Computed values

Q: What does Boltzmann equation in the hybrid HSE06 give for CuBO3 in Pnma (temperature: 100)?
A: The HSE06-BTE ⟨κl⟩ at 100 K is 14.22 W/(m K), the HSE06 Boltzmann-transport lattice thermal conductivity κl along the poorest-conducting direction at 100 K is 11.68 W/(m K), the anisotropy factor κ_lat(max)/κ_lat(min) at T = 100 K from the BTE with the HSE06 hybrid functional is 1.36, the average phonon linewidth-to-frequency ratio at 100 K from the Boltzmann transport equation with HSE06 is 1.13 % and the coherence fraction κC/κL at 100 K (HSE06, BTE) is 0.67 %.